GeSiO4 [Cc, No. 9] (+1.6% biaxial (001) strain at constant perpendicular cell length) was studied in PBE, where its strain energy per atom equals 1.552 meV per atom and its ⟨σ∥⟩ (tension positive) equals 1.149 GPa.
In2Ga4As5Sb [P3m1, No. 156] (-1% [11-20] uniaxial strain) was studied in PBEsol, where its strain energy per atom equals 0.755 meV per atom and its stress along the uniaxial loading direction (positive for tension) equals -0.879 GPa.
willemite-II Si3N4 (+1.5% biaxial strain parallel to (111)) was studied in PBE, where its strain energy per atom equals 7.984 meV per atom and its ⟨σ∥⟩ (tension positive) equals 8.532 GPa.
Within MACE-MPA-0+D3(BJ) (machine-learned potential), MgCdZn2O4 [Amm2, No. 38] (-2.4% biaxial strain parallel to (001)) is found to have a strain energy per atom of 7.987 meV per atom and a ⟨σ∥⟩ (tension positive) of -4.004 GPa.
Sn3Ge4C [P3m1] (-2.25% biaxial strain in the (10-10) plane, other dimensions held) was studied in SevenNet-0 (machine-learned potential), where its strain energy per atom equals 10.70 meV per atom and its ⟨σ∥⟩ (tension positive) equals -3.389 GPa.
Within MACE-MPA-0+D3(BJ) (machine-learned potential), Li4TeSeO8 [Amm2, No. 38] (+1.5% biaxial strain parallel to (001)) is found to have a strain energy per atom of 1.376 meV per atom and a ⟨σ∥⟩ (tension positive) of 1.231 GPa.
Within PBE, MnFeB8 [P2/m, No. 10] (uniaxial [001] strain of -3%, laterally clamped) (remark: doubtful) is found to have a strain energy per atom of 18.52 meV per atom.
β-FeB [Pnma, No. 62] (+2.4% biaxial strain parallel to (001)) was studied in SevenNet-l3i5 (machine-learned potential), where its strain energy per atom equals 9.826 meV per atom and its ⟨σ∥⟩ (tension positive) equals 8.116 GPa.
Within PBE+D3(BJ), cubic CaF2 (-1% [001] uniaxial strain) is found to have a strain energy per atom of 0.785 meV per atom and a stress along the uniaxial loading direction (positive for tension) of -1.422 GPa.
Within PET-OMAD-S+D3(BJ) (machine-learned potential), MgZrTa2O8 [Cm, No. 8] (+2% biaxial strain parallel to (001)) is found to have a strain energy per atom of 8.275 meV per atom and a ⟨σ∥⟩ (tension positive) of 5.377 GPa.
LaLuO3 [C2/m, No. 12] (+0.75% [010] uniaxial strain) was studied in MACE-MPA-0 (machine-learned potential), where its strain energy per atom equals 0.245 meV per atom and its stress along the uniaxial loading direction (positive for tension) equals 0.707 GPa.
Within rigid-ion Morse (force field), scrutinyite-type SnO2 (+2% biaxial (010) strain at constant perpendicular cell length) is found to have a strain energy per atom of 13.78 meV per atom and a ⟨σ∥⟩ (tension positive) of 8.912 GPa.
Within PET-OMat-S (machine-learned potential), MgZnO2 [P-4m2, No. 115] (+1.5% biaxial (001) strain at constant perpendicular cell length) is found to have a strain energy per atom of 4.375 meV per atom and a ⟨σ∥⟩ (tension positive) of 3.683 GPa.
Within MS2, antifluorite Na2Se (+1% [001] uniaxial strain) is found to have a strain energy per atom of 0.291 meV per atom and a stress along the uniaxial loading direction (positive for tension) of 0.410 GPa.
Within PET-OMAD-S (machine-learned potential), VMo3C2 [Pc, No. 7] (-1% biaxial strain parallel to (001)) is found to have a strain energy per atom of 3.627 meV per atom and a ⟨σ∥⟩ (tension positive) of -5.006 GPa.
Ru2GaP [P21] (-3% uniaxial strain along [001]) was studied in PBEsol, where its strain energy per atom equals 6.991 meV per atom and its stress along the uniaxial loading direction (positive for tension) equals -5.412 GPa.
Within PET-MAD-S 1.6 (machine-learned potential), Cu15Al4 [P4/mmm] (-2% biaxial strain in the (001) plane) is found to have a strain energy per atom of 3.922 meV per atom and a ⟨σ∥⟩ (tension positive) of -2.616 GPa.
Within PBEsol, KSrZrNbO6 [P4/nmm, No. 129] (+0.75% biaxial strain parallel to (001)) is found to have a strain energy per atom of 1.696 meV per atom and a ⟨σ∥⟩ (tension positive) of 2.965 GPa.
BaSrZr2O6 [Pmm2, No. 25] (+2.4% [001] uniaxial strain) was studied in LDA, where its strain energy per atom equals 4.801 meV per atom and its stress along the uniaxial loading direction (positive for tension) equals 4.300 GPa.
Within PBEsol, an isolated sheet of Bi4Sb2Te9 (ε_biax = -1% in plane) is found to have a strain energy per atom of 1.506 meV per atom and a mean normal membrane stress (tension positive) of -0.762 N/m.
Within PBE, In4GaP5 [Imm2, No. 44] (uniaxial [001] strain of +3%, laterally clamped) is found to have a strain energy per atom of 6.457 meV per atom and a stress along the uniaxial loading direction (positive for tension) of 2.682 GPa.
Within r2SCAN, BiAlO3 [R3m, No. 160] (-2.4% biaxial strain parallel to (0001)) is found to have a strain energy per atom of 17.52 meV per atom and a ⟨σ∥⟩ (tension positive) of -10.55 GPa.
W2MoSi6 [C222, No. 21] (-1.6% biaxial strain parallel to (100)) was studied in PET-MAD-S 1.6 (machine-learned potential), where its strain energy per atom equals 10.28 meV per atom and its ⟨σ∥⟩ (tension positive) equals -8.009 GPa.
FeNiO2 [P3m1, No. 156] (-2.4% biaxial strain parallel to (0001)) was studied in SevenNet-0 (machine-learned potential), where its strain energy per atom equals 8.680 meV per atom and its ⟨σ∥⟩ (tension positive) equals -5.487 GPa.